Simulation summary

## MgHg5S3Te3 [P3m1]
DFT-HSE06 results
remark: doubtful: it includes the strain energy of another functional's geometry
formation enthalpy: -0.35 eV per atom

## SnAl2MgO6 [P-3m1], external pressure of 3 GPa
SCAN+rVV10 results
onset of the high-absorption region (α ≥ 10/μm): 5.465 eV
spectral reflectance at 589 nm: 9.065 %
refractive index at a wavelength of 589 nm: 1.852
extinction coefficient κ (λ = 589 nm): 0.112
refractive index at a wavelength of 193 nm: 1.989
extinction coefficient κ (λ = 193 nm): 0.318

## Sc2K2As2O [I4/mmm]
rev-vdW-DF2 results
formation enthalpy: -1.60 eV per atom

## Re4Fe2PtNi3 [P4mm]
MACE-MPA-0 (machine-learned potential) results
formation enthalpy: 0.12 eV per atom

## CaTiF6 [Fm-3m], +2% biaxial strain in the (001) plane, other dimensions held
DFT-HSE06 results
remark: doubtful
hole eff. mass (directional harmonic avg.): 5.241 m₀

## TiCaP2O8 [C2/m], (100) biaxial strain, ε = +1.2%
DFT-PBEsol results
onset of the high-absorption region (α ≥ 10/μm): 3.120 eV
spectral reflectance at 589 nm: 13.31 %
refractive index at a wavelength of 589 nm: 2.149
extinction coefficient κ (λ = 589 nm): 0.000
refractive index at a wavelength of 193 nm: 1.786
extinction coefficient κ (λ = 193 nm): 0.344

## Rh2Eu [Fd-3m], (001) biaxial strain, ε = -2.4%
DFT-PBEsol results
D(E) averaged from about 0.2 eV below to about 0.2 eV above E_F: 2.568 states/eV per atom
spin polarization ratio near the Fermi energy: 76.26 %
maximum spin magnetic moment on a single atom: 6.615 μB
energy relative to the unstrained structure: 12.70 meV atom⁻¹
mean biaxial stress (tension positive): -5.024 GPa

## Zn3STe2 [P3m1], +0.5% uniaxial strain along [1-100]
DFT-HSE06 results
calculated min. direct gap: 1.199 eV
hole eff. mass (directional harmonic avg.): 0.338 m₀
energy relative to the unstrained structure: 0.111 meV atom⁻¹
longitudinal stress in uniaxial tension (+) or compression (−): 0.332 GPa